According to HSE06 on r2SCAN geometries, an O atom (bonded to 3 In and 1 Zn at 2.10 to 2.19 Å) in low-density amorphous InGaZnO4 (5.24 g/cm³) (quenched, defect-free, sample ID 2) (remark: such values missed their lab check; a learned potential made the glass) has a ¹⁷O QCC (C_Q) of 2.39 MHz.